formula  case  functional  remark  E_a,app (from the gas-phase reactant) [eV]
the reaction CH3CH2I* → CH3CHI* + H* on Ru(0001) precovered with 9.8 O per nm²  1.02 nm² cell  RPBE//rev-vdW-DF2  the layer rearranges into a higher form than its reference, and a lower one may exist; any barrier to entering the layer is left out  1.67